First-principles data

Compound; Case; Method; Remark; Bond dissociation energy at 0 K [eV]
vapor-phase elimination of atomic F from GeFI3 to give GeI3; -; r2SCAN-D4//ωB97X-D3(BJ); not checked against measurements; 4.68
vapor-phase elimination of atomic Br from CFClBr2 to give CFClBr; -; r2SCAN-D4//ωB97X-D3(BJ); not checked against measurements; 2.38
gas-phase dissociation MoCl(PMe3)2 → Mo(PMe3)2 + Cl; -; r2SCAN-D4//ωB97X-D3(BJ); not checked against measurements; 5.23
vapor-phase elimination of atomic O from AsOF2 to give AsF2; -; PBE0-D3(BJ)//ωB97X-D3(BJ); not checked against measurements; 3.36
the gas-phase dissociation In(SH)3 → In(SH)2 + SH; -; PBE0-D3(BJ)//ωB97X-D3(BJ); not checked against measurements; 3.00
the gas-phase dissociation SiClBrI2 → SiClBrI + I; -; r2SCAN-D4//ωB97X-D3(BJ); not checked against measurements; 2.81
vapor-phase elimination of atomic H from PH2(SiH3) to give PH(SiH3); -; r2SCAN-D4//ωB97X-D3(BJ); not checked against measurements; 3.33
the gas-phase dissociation SiMe2(NiPr2) → SiMe(NiPr2) + CH3; -; ωB97M-V//ωB97X-D3(BJ); not checked against measurements; 1.96
the gas-phase dissociation SnH3(tBu) → SnH2(tBu) + H; -; PBE0-D3(BJ)//ωB97X-D3(BJ); not checked against measurements; 3.08
gas-phase dissociation Ir(EtCp)(C2H4)2 → Ir(EtCp)(C2H4) + C2H4; -; B2GP-PLYP-D3(BJ)//ωB97X-D3(BJ); not checked against measurements; 2.21
the gas-phase dissociation ZnEt(OEt) → ZnEt + OEt; -; B2GP-PLYP-D3(BJ)//ωB97X-D3(BJ); "not checked against measurements; a structure keeps a stray imaginary mode"; 3.68
the gas-phase dissociation SnOI2 → SnI2 + O; -; B2GP-PLYP-D3(BJ)//ωB97X-D3(BJ); not checked against measurements; 2.55
gas-phase dissociation GeF4(NMe3) → GeF3(NMe3) + F; -; ωB97M-V//ωB97X-D3(BJ); not checked against measurements; 5.25
vapor-phase elimination of atomic F from TeF4 to give TeF3; -; B2GP-PLYP-D3(BJ)//ωB97X-D3(BJ); not checked against measurements; 4.30
vapor-phase elimination of atomic H from SnH2(OH) to give SnH(OH); -; PBE0-D3(BJ)//ωB97X-D3(BJ); not checked against measurements; 1.50
gas-phase dissociation tBuSH → CH3C(CH2)(CH3)SH + H; parent molecule: tert-butanethiol; ωB97M-V//ωB97X-D3(BJ); not checked against measurements; 4.27
gas-phase diatomic PBr dissociating to P + Br; -; ωB97M-V//ωB97X-D3(BJ); not checked against measurements; 2.75
vapor-phase elimination of atomic F from CuF(OH) to give Cu(OH); -; PBE0-D3(BJ)//ωB97X-D3(BJ); "not checked against measurements; the double hybrid and the other functionals disagree"; 3.94
gas-phase dissociation tBuCOOH → (CH3)2CC(O)OH + CH3; parent molecule: pivalic acid; PBE0-D3(BJ)//ωB97X-D3(BJ); not checked against measurements; 3.12
gas-phase dissociation MgH(iPr) → Mg(iPr) + H; -; B2GP-PLYP-D3(BJ)//ωB97X-D3(BJ); not checked against measurements; 2.77
gas-phase dissociation GaBr3(OMe2) → GaBr3 + Me2O; -; ωB97M-V//ωB97X-D3(BJ); not checked against measurements; 0.99
vapor-phase elimination of atomic F from SnFCl2 to give SnCl2; -; r2SCAN-D4//ωB97X-D3(BJ); not checked against measurements; 3.05
gas-phase dissociation ZnH(tBu) → Zn(tBu) + H; -; ωB97M-V//ωB97X-D3(BJ); not checked against measurements; 3.22
gas-phase dissociation HiPr-fmd → CH3CHNCHNHCH(CH3)2 + CH3; parent molecule: N,N'-diisopropylformamidine; PBE0-D3(BJ)//ωB97X-D3(BJ); not checked against measurements; 3.08